## V2CoIrSi2 (P-4m2), +1% uniaxial strain along [110]
r²SCAN results
computed band-gap energy: 0.46 eV

## In₃Ni₅ (#65), +1.6% biaxial strain parallel to (010), zero out-of-plane strain
r²SCAN results
computed band-gap energy: 0.00 eV

## AlFe₂Mn (#139)
HSE06 results
remark: doubtful: the run may have ended in a false, metastable or unconverged electronic or spin state
computed band-gap energy: 0.00 eV

## Hg₅Se₄Te (#156)
HSE03 results
computed band-gap energy: 0.00 eV